Calculated properties

r2SCAN+rVV10 predicts that the band of the torsion of OH bonded to Si (one mode per cell) at the reacting site after the step O-H* + O-Hf(OH)3* → (O)2Hf(OH)2* + H2O (earlier: HfCl4 binds at O-H and loses Cl as HCl, then H2O replaces the grafted group's Cl with OH, releasing HCl (three times)) on amorphous SiO2 with 4.1 OH per nm² (1.5 nm² cell) (remark: one small patch, and a learned potential made the glass; the product may have lower forms) has a share of the named motion in the band of 76 %.